* Zr₅NiPb₃ (space group No. 193): r2SCAN meta-GGA electronic density of states at the Fermi level N(EF) 0.84 per eV per atom
* CaY₂Pd (space group No. 63): r2SCAN meta-GGA electronic density of states at the Fermi level N(EF) 0.87 per eV per atom
* Eu5Pd2 (space group C2/c): r2SCAN meta-GGA electronic density of states at the Fermi level N(EF) 0.81 per eV per atom
* Nb₁₄MoPt (space group No. 123): r2SCAN meta-GGA electronic density of states at the Fermi level N(EF) 0.87 per eV per atom
* Mn2RuSn (space group I-4m2): r2SCAN meta-GGA electronic density of states at the Fermi level N(EF) 0.34 per eV per atom
* CaPdSi2 (space group Immm): r2SCAN meta-GGA electronic density of states at the Fermi level N(EF) 0.31 per eV per atom
* FeRu4Ir3 (space group Pmn21): r2SCAN meta-GGA electronic density of states at the Fermi level N(EF) 0.76 per eV per atom
* CuSbTe (space group C2/m): r2SCAN+rVV10 electronic density of states at the Fermi level N(EF) 0.093 per eV per atom